DFT results

With optB88-vdW//rev-vdW-DF2, we obtain for the reaction W((CH3)3CN)2(N(CH3)2)2(g) + 12 O3(g) → W(s) + 12 CO(g) + 15 H2(g) + 2 N2(g) + 12 O2(g) (remark: this method missed its lab check, putting depositions too far uphill) an electronic reaction energy of -19.99 eV, a reaction free energy with each gas at 1 bar (200 °C) of -42.24 eV, a reaction free energy with each gas at 1 bar (300 °C) of -46.13 eV and a reaction free energy with each gas at 1 bar (400 °C) of -50.02 eV.
With r2SCAN molecular dynamics, we obtain for one impact of a neutral 25 eV Xe atom on HfO2(-111) (monoclinic, fluorinated, 18.3 F/nm²) (incident along the surface normal, aim point 0.1 Å from the topmost Hf, trajectory 0.54 Å from F (1.8 Å above the top) and 0.10 Å from a top Hf, T = 0 K) (remark: not checked against measurements; one trajectory, not a mean) an exit angle of the reflected Xe (from the normal) of 15 degrees and a scattering angle of the reflected Xe (from its incident direction) of 165 degrees.